First-principles data

G0W0@ωB97X-D3(BJ)//ωB97X-D3(BJ) predicts that gaseous Ge(OH)4 (name: tetrahydroxygermane) (remark: not checked against measurements) has an ionization energy of occupied level 9, counted from the highest, degenerate levels grouped of 31.2 eV and an ionization energy of occupied level 10, counted from the highest, degenerate levels grouped of 32.2 eV.
G0W0@ωB97X-D3(BJ)//ωB97X-D3(BJ) predicts that gaseous Si(NH2)4 (name: tetraaminosilane) (remark: not checked against measurements) has an ionization energy of occupied level 9, counted from the highest, degenerate levels grouped of 26.1 eV and an ionization energy of occupied level 10, counted from the highest, degenerate levels grouped of 27.2 eV.